When Cu2GeTeS2 [Cc] is calculated with r2SCANh, the calculated smallest direct gap is 0.53 eV, the calculated Eg (with SOC) is 0.51 eV, the crystal density is 5.21 g/cm³ and the formation energy with respect to competing phases is 56 meV per atom.

When the (111) surface of LaHg2Bi [P4/mmm] is calculated with RPBE, the RPBE molecular adsorption energy of H2O is -0.53 eV.

When the (0001) surface of TaGe2 [P6222] is calculated with DFT (r2SCAN), the work function Φ is 4.43 eV.

When Rb2Sn(SeO4)2 [R-3m] is calculated with DFT (r2SCAN), the incompressibility is 43 GPa.